formula & symmetry & case & functional & remark & result \\
\hline
sapphire (alumina) & - & gold-on-aluminum substitution (AuAl), charge -1, spin 1/2, about C1 symmetry, nucleus: O with 3 Al at 1.82 to 1.96 Å and 1 Au at 2.26 Å, 2.26 Å from the atom with the most spin & DFT-HSE06 & - & p contribution to the site's PAW-sphere spin magnetisation 0.088 electrons \\
Ti/Al(100) (single adatom) & - & - & transition-state theory on RPBE with r2SCAN+rVV10's prefactor & the same calculation in r2SCAN+rVV10 missed its lab check on barriers; functionals disagree on its spin & rate constant k$_{hop}$(25 °C) per path, easiest direction 0.20 s⁻¹; rate constant k$_{hop}$(100 °C) per path, easiest direction 96 s⁻¹; rate constant k$_{hop}$(250 °C) per path, easiest direction 110000 s⁻¹; rate constant k$_{hop}$(400 °C) per path, easiest direction 5.3e+06 s⁻¹ \\
non-crystalline SrTiO$_3$ & - & reaction Ti-O + NH3 → Ti-NH2 + H-O of one molecule with one Ti-O bond, at one 1.92 Å bond picked as typical, with the attacked Ti bonded to 5 O, and the leaving O to 3 Ti and 2 Sr at angles of 84°, 92°, 102° and 114° to the bond & rev-vdW-DF2 on r2SCAN+rVV10 geometries & barely checked against measurements; a learned potential made the glass; other bonds change too; probably about 0.2 eV too low, to judge by coupled cluster on molecules; the search is unsure in glasses with a metal; the attacked bond doesn't fully break & relative TS energy ΔE$_{TS}$ (w.r.t. the gas-phase reactant and guest-free glass) 2.26 eV \\
amorphous In-Ga-Zn oxide (In:Ga:Zn = 2:1:2) & - & O atom (bonded to 2 In and 1 Ga; 3.35 Å from the defect) at an O vacancy (charge 0; the missing O was bonded to 1 In and 3 Zn; nearest metals Zn at 1.5 Å, In at 1.9 Å, Zn at 2.3 Å, Zn at 2.5 Å and Zn at 3.7 Å) & DFT-r2SCAN & such values missed their lab check; a learned potential made the glass & ¹⁷O NMR quadrupolar coupling parameter C_Q 3.88 MHz; electric-field-gradient (EFG) asymmetry η 0.53 \\
Ni3Si & Pm-3m & Cu on Ni's site & RPBE on r2SCAN geometries & not checked against measurements & heat of solution of copper (references: bulk Cu and bulk Ni) 0.43 eV \\
reaction Ru(EtCp)(dmpd)* → Ru(dmpd)* + (EtCp)* on Ru(10-15) precovered with 5.9 NH per nm² & - & 1.69 nm² cell, dmpd: 2,4-dimethylpentadienyl & harmonic transition-state theory on RPBE//rev-vdW-DF2 & the barrier may be far too high, as the path may not begin at the reactant's lowest pose; the saddle has no imaginary mode on a rigid slab; the layer rearranges into a higher form than its reference, and a lower one may exist; the search may have missed a lower arrangement of the layer; may be too fast, as any rise to the separated fragments isn't counted & decadic logarithm of the reactive sticking coefficient at 300 °C in the absence of blocking by the layer -20.8 \\
gold cluster (n = 4) on a bare NiAl(110) substrate & - & putative global minimum, unreacted with the surface & RPBE & the same calculation in r2SCAN+rVV10 missed its lab check; a larger cell may hold a lower, longer shape & energy gain per atom on clustering of isolated adatoms (positive if clustering is favorable) 0.03 eV; ΔE for detaching one adatom to infinite separation on the surface 0.06 eV; formation energy per atom with respect to bulk metal -0.18 eV; binding energy per atom relative to free atoms (positive = bound) 2.64 eV; E_2 + E_2 − E$_N$ (adsorbed clusters, N the total number of atoms) 0.08 eV \\
ZrO$_2$($\bar{1}$11) (monoclinic, fluorinated surface, 18.0 F/nm²) & - & ligand transfer F* + SnCl4 → Cl* + SnFCl3, which hands Cl to a top Zr atom (originally bonded to 5 F and 3 O), cell area 1.33 nm² & r2SCAN+rVV10 & not checked against measurements; the ligand ends on another atom; the starting site has a lower form; the surface is metastable, as it has a lower form & ΔE from the most strongly bound state found to the isolated products 1.37 eV \\